Calculated properties

monoclinic Ge1 O3 Pt1 in Cc / PBE / calculated maximum gap around the Fermi energy: 0.435 eV / calculated E_gap (HOMO-LUMO): 0.435 eV
orthorhombic Ge1 Si1 Ti1(1 1 0) slab in F222, 4.3 Å thick layer / AM05 (remark: doubtful) / density of states within about 0.2 eV of the Fermi energy: 0.471 states/eV per atom
hexagonal Mo3 N4 Ta1 in P-6m2 / PET-OMat-S (machine-learned potential) / bulk elastic modulus: 357 GPa
tetragonal Ba1 Ir2 P2 in I4/mmm / PBE / density of states within about 0.4 eV of the Fermi energy: 0.459 states/eV per atom
hexagonal TaB2(11-20) slab, 6.2 Å thick layer / PET-OMat-S (machine-learned potential) / E_surf: 2.52 J m⁻²
rhombohedral Al1 In1 O3(11-20) slab in R3c, 10.3 Å thick layer / optB88-vdW (remark: doubtful: it includes the strain energy of another functional's geometry) / E_surf: 1.52 J m⁻²
tetragonal Cu1 O2 Zn1 in P-4m2, Mn incorporated on the Zn sublattice, 1-in-8 replacement / PBE / density of states within about 0.4 eV of the Fermi energy: 0.458 states/eV per atom / electron spin polarization in an energy window around EF: -40.53 % / total spin moment ms of the cell: 6.714 Bohr magnetons
tetragonal Cu1 La1 O1 S1(1 0 0) slab in P4/nmm, 6.0 Å thick layer / PBE+D3(BJ) / ionization potential (IP): 3.62 eV
CsCl-type NiMn(1 1 0) slab, 12.2 Å thick layer / PBEsol / mean nearest-neighbor separation: 2.445 Å / slab thickness between the outermost nuclei: 10.27 Å / minimum interatomic distance: 2.369 Å
tetragonal In4 K1(1 0 0) slab in I4/mmm, 7.4 Å thick layer / LDA / WF: 3.74 eV
AgInI4 in P2/m, sheet, 3 layers / PBE / CBM depth below vacuum: 5.00 eV
monoclinic Ge1 O8 Si2 Sn1 in Pm / PBEsol / static relative permittivity: 12.5